Computed values

tetragonal Cs₂Sn₂Cl₃Br₃ (P4̄m2, tetragonal) was studied in GGA-PBE, where its formation enthalpy equals -1.41 eV per atom.
Within r2SCAN meta-GGA, rhombohedral Zr₅C₂N₃ (R3̄m, rhombohedral) is found to have a formation enthalpy of -1.64 eV per atom.
orthorhombic Ag₃In₅Sn₃Sb (Amm2, orthorhombic) was studied in r2SCAN meta-GGA (remark: doubtful: it includes the strain energy of another functional's geometry), where its formation enthalpy equals 0.05 eV per atom.
trigonal Si₃Ge₅ (P3m1, trigonal) was studied in PET-OMat-S (machine-learned potential), where its formation enthalpy equals 0.02 eV per atom.
Within r2SCAN+rVV10, tetragonal LaYCu₂Sb₄ (P4mm, tetragonal) (remark: doubtful: it includes the strain energy of another functional's geometry) is found to have a formation enthalpy of -0.78 eV per atom.
Within GGA-PBEsol, monoclinic NiTi₂S₂Se₂ (Cm, monoclinic) is found to have a formation enthalpy of -1.12 eV per atom.
tetragonal TiAuAg₂ (P4/mmm, tetragonal) was studied in PET-OMat-S (machine-learned potential), where its formation enthalpy equals 0.00 eV per atom.
monoclinic W₂Mo₂BP (P2₁, monoclinic) was studied in GGA-PBEsol, where its formation enthalpy equals -0.15 eV per atom.
Within GGA-PBE, GeSi2N4 (P21/m) (remark: doubtful: it includes the strain energy of another functional's geometry) is found to have a formation enthalpy of -0.71 eV per atom.
In the lab, Mg3Bi2 (P-3m1) shows a formation enthalpy of -36.5 kcal/mol. Within PET-OMAD-S (machine-learned potential), alpha-trimagnesium dibismuthide (P3̄m1, trigonal) is found to have a formation enthalpy of -0.24 eV per atom.
rhombohedral HfNbCN (R3m, rhombohedral) was studied in r2SCAN meta-GGA, where its formation enthalpy equals -1.32 eV per atom.
Within GGA-PBEsol, tetragonal YSc₂AlN₄ (I4/mmm, tetragonal) is found to have a formation enthalpy of -1.69 eV per atom.
Within revPBE, hexagonal ReVS₂Se₂ (P6̄m2, hexagonal) (remark: doubtful: it includes the strain energy of another functional's geometry) is found to have a formation enthalpy of -0.38 eV per atom.
tetragonal Ag₂CuAl (I4̄m2, tetragonal) was studied in GGA-PBE, where its formation enthalpy equals -0.05 eV per atom.
CuAu-I ordered InGaAs₂ was studied in SevenNet-l3i5 (machine-learned potential), where its formation enthalpy equals -0.28 eV per atom.
Ga2NP (R3m) was studied in PBE+D2 (remark: doubtful: it includes the strain energy of another functional's geometry), where its formation enthalpy equals -0.28 eV per atom.
Fe2Co3Cu3 (P4mm) was studied in SevenNet-0 (machine-learned potential), where its formation enthalpy equals 0.11 eV per atom.
Pb2SbNbO6 (Pmm2) was studied in MACE-MPA-0 (machine-learned potential) (remark: doubtful: it includes the strain energy of another functional's geometry), where its formation enthalpy equals -1.75 eV per atom.
Within DFT-LDA, monoclinic Sc₃In₂N₅ (C2/m, monoclinic) is found to have a formation enthalpy of -1.41 eV per atom.
hexagonal TaPbSe₂ (P6̄m2, hexagonal) was studied in DFT-LDA (remark: doubtful: it includes the strain energy of another functional's geometry), where its formation enthalpy equals -0.69 eV per atom.
Within DFT-LDA, rhombohedral GeInSbS₄ (R3m, rhombohedral) is found to have a formation enthalpy of -0.44 eV per atom.
Within GGA-PBE, ScIn3C3 (P63/mmc) is found to have a formation enthalpy of 0.53 eV per atom.
YCuAs2 (P4/nmm) was studied in GGA-PBEsol (remark: doubtful: it includes the strain energy of another functional's geometry), where its formation enthalpy equals -0.86 eV per atom.
Within RPBE, orthorhombic BaCaAu₂Si₂ (Pmm2, orthorhombic) is found to have a formation enthalpy of -0.59 eV per atom.